reaction Rh(EtCp)(chd)* + O* → Rh(cyclo[C(CHCH3)CHCHCHCH])(chd)* + OH* on Rh(211), chd: 1,3-cyclohexadiene | harmonic transition-state theory on rev-vdW-DF2 (remark: this method missed its lab check on barriers) | log10 of the forward rate constant in site⁻¹ s⁻¹ at 200 °C and unit coverages: -13.5 | log10 of the forward rate constant in site⁻¹ s⁻¹ at 300 °C and unit coverages: -8.8 | log10 of the forward rate constant in site⁻¹ s⁻¹ at 400 °C and unit coverages: -5.4 | log10 of the reverse rate constant in s⁻¹ at 300 °C, per site at unit coverages: -21.0